DFT results

[r2SCAN ΔSCF on r2SCAN+rVV10 geometries] AlN(10-10) with 1 ML of NH2 on Al and 1 ML of H on N (1 ML = one per top-layer atom of that element), C atom (in C9H24HfN3; bonded to 2 H, N and C; one of 3 alike) of the adsorbed product of the step N-H* + Hf(NEtMe)4 → N-Hf(NEtMe)3* + HNEtMe, adsorbate coverage of 1.08 per nm² (remark: its lab check passed, but had no case like this; the product may have lower forms): C 1s binding energy (referenced to the vacuum level of the adsorbate-free surface, calibrated to one measured line) = 289.24 eV
[r2SCAN ΔSCF on r2SCAN+rVV10 geometries] hydroxylated m-ZrO2(-111) at a bridging OH coverage of 4.5 nm⁻², C atom (in C3H5O2; bonded to 2 O and C) of reacted EtCOOH (split into C3H5O2 (on Zr) and H (on O)), adsorbate coverage of 0.75 per nm² (remark: its lab check passed, but had no case like this; other products may be lower; less sure, as electrons probably drifted into a level that the hole pulls down): C 1s binding energy (referenced to the vacuum level of the adsorbate-free surface, calibrated to one measured line) = 293.14 eV
[r2SCAN ΔSCF on r2SCAN+rVV10 geometries] α-cristobalite SiO2(101) with 4.9 single silanols per nm², C atom (in C9H22N3, which has no bond to the surface; bonded to 3 H and N; one of 2 alike) of reacted N,N'-diisopropyl-N'',N''-dimethylguanidine (turned into C9H22N3 (with H from the slab, with no bond to the surface)), coverage 0.61 per nm² (remark: its lab check passed, but had no case like this; other products may be lower): C 1s binding energy (referenced to the vacuum level of the adsorbate-free surface, calibrated to one measured line) = 291.71 eV
[PBEsol ΔSCF on r2SCAN+rVV10 geometries] pristine surface of amorphous InGaZnO4, C atom (in C2H5; bonded to 3 H and C) of reacted ZnEt2 (split into C2H5Zn (on O) and C2H5 (on In)), adsorbate coverage of 0.86 per nm² (remark: its lab check passed, but had no case like this; one small patch, and a learned potential made the glass; other products may be lower): C 1s binding energy (referenced to the vacuum level of the adsorbate-free surface, calibrated to one measured line) = 290.50 eV
[RPBE ΔSCF on r2SCAN+rVV10 geometries] bare (110)-oriented tungsten surface, C atom (in C2H5Zn; bonded to 2 H, C and Zn) of reacted ZnEt2 (split into C2H5Zn (on W) and C2H5 (on W)), adsorbate coverage of 0.88 per nm² (remark: its lab check passed, but had no case like this; other products may be lower): BE(C 1s) relative to the Fermi edge with single-line experimental calibration = 283.25 eV
[r2SCAN ΔSCF on r2SCAN+rVV10 geometries] pristine (010) facet of Pnma NiSi (smallest lattice constant b), C atom (in CH3Al; bonded to 3 H and Al) of reacted AlHMe2 (split into CH4Al (on Ni and Si) and CH3 (on Si)), adsorbate coverage of 0.89 per nm² (remark: its lab check passed, but had no case like this; the thin slab distorts; the surface is metastable, as it has a lower form; other products may be lower): BE(C 1s) relative to the Fermi edge with single-line experimental calibration = 282.89 eV
[PBEsol ΔSCF on r2SCAN+rVV10 geometries] bare (110)-oriented molybdenum surface, C atom (bonded to H and 2 C, and to Mo of the surface; C-C 1.44 to 1.47 Å, C-surface Mo 2.46 Å) of intact adsorbed thiophene, adsorbate coverage of 0.89 per nm² (remark: its lab check passed, but had no case like this; at best metastable, as a reacted form is lower): BE(C 1s) relative to the Fermi edge with single-line experimental calibration = 284.72 eV
[RPBE ΔSCF on r2SCAN+rVV10 geometries] gaseous triethylborane (BEt3), C atom (bonded to 3 H and C; one of 3 alike), isolated molecule: EB(C 1s) (E_vac = 0, calibrated to one experimental line) = 290.28 eV, ΔBE(C 1s) vs. gas-phase CH4 (reference C bonded to 4 H) = -0.56 eV
[PBEsol ΔSCF on r2SCAN+rVV10 geometries] Si(100)-(2×1) with two H atoms per dimer, one at each end, C atom (in C4H10Al; bonded to 2 H, C and Al; one of 2 alike) of the adsorbed product of the step Si-H* + AlEt3 → Si-AlEt2* + C2H6, adsorbate coverage of 0.85 per nm² (remark: its lab check passed, but had no case like this; the product may have lower forms): C 1s binding energy (referenced to the vacuum level of the adsorbate-free surface, calibrated to one measured line) = 288.41 eV
[PBEsol ΔSCF on r2SCAN+rVV10 geometries] bare (111)-oriented copper surface, C atom (bonded to 3 H and C; one of 3 alike) of intact adsorbed GaEt3, adsorbate coverage of 1.14 per nm² (remark: its lab check passed, but had no case like this): BE(C 1s) relative to the Fermi edge with single-line experimental calibration = 283.92 eV
[HSE06 ΔSCF on r2SCAN+rVV10 geometries] (0001) face of wurtzite-structure ZnO after hydroxylation, carrying 5.6 OH bridges per nm², C atom (in CH3O3S; bonded to 3 H and S) of the adsorbed product of the step OH* + MeSO3H → O3SMe* + H2O, adsorbate coverage of 0.92 per nm² (remark: its lab check passed, but had no case like this; the slab has an unscreened polarization field; the slab's own field lowers the top's lines by roughly 0.2 eV against the substrate's; the product may have lower forms): C 1s binding energy (referenced to the vacuum level of the adsorbate-free surface, calibrated to one measured line) = 290.14 eV
[PBEsol ΔSCF on r2SCAN+rVV10 geometries] bare (111)-oriented iridium surface, C atom (bonded to 3 H and C; C-C 1.50 Å) of intact adsorbed acetylacetone (enol), adsorbate coverage of 0.98 per nm² (remark: its lab check passed, but had no case like this): BE(C 1s) relative to the Fermi edge with single-line experimental calibration = 284.31 eV
[PBEsol ΔSCF on r2SCAN+rVV10 geometries] hydroxylated (111)-oriented slab of bixbyite In2O3 with 3.4 bridged OH groups per nm², C atom (in C2H5S; bonded to 3 H and C) of the adsorbed product of the step OH* + EtSH → SEt* + H2O, adsorbate coverage of 0.56 per nm² (remark: its lab check passed, but had no case like this; the product may have lower forms): C 1s binding energy (referenced to the vacuum level of the adsorbate-free surface, calibrated to one measured line) = 289.18 eV
[HSE06 ΔSCF on r2SCAN+rVV10 geometries] hydroxylated monoclinic HfO2(-111) surface (2.3 terminal OH/nm², 2.3 bridging OH/nm²), C atom (in C6H17HfN2; bonded to 3 H and N; one of 2 alike) of the adsorbed product of the step O-Hf(NEtMe)3* → O-HfH(NEtMe)2* + MeN=CHMe (earlier: Hf(NEtMe)4 binds at O-H and loses NEtMe as HNEtMe), adsorbate coverage of 0.76 per nm² (remark: its lab check passed, but had no case like this; the product may have lower forms): C 1s binding energy (referenced to the vacuum level of the adsorbate-free surface, calibrated to one measured line) = 290.58 eV
[PBEsol ΔSCF on r2SCAN+rVV10 geometries] bare β-Ga2O3 (010) surface, C atom (in C5HF6O2; bonded to 3 F and C; C-F 1.33 to 1.35 Å, C-C 1.56 Å) of reacted hexafluoroacetylacetone (enol) (split into C5HF6O2 (on Ga and O) and H (on O)), adsorbate coverage of 0.73 per nm² (remark: its lab check passed, but had no case like this; the surface is metastable, as it has a lower form; other products may be lower): C 1s binding energy (referenced to the vacuum level of the adsorbate-free surface, calibrated to one measured line) = 297.26 eV
[HSE06 ΔSCF on r2SCAN+rVV10 geometries] amorphous Al2O3 surface at a coverage of 7.2 OH per nm², C atom (bonded to H and 2 C; C-C 1.38 to 1.43 Å; one of 4 alike) of intact adsorbed MgCp2, adsorbate coverage of 0.90 per nm² (remark: its lab check passed, but had no case like this; one small patch, and a learned potential made the glass; the surface is metastable, as it has a lower form; partly dissociated, with a bond stretched by over 18%; a bond of the surface opens): C 1s binding energy (referenced to the vacuum level of the adsorbate-free surface, calibrated to one measured line) = 288.42 eV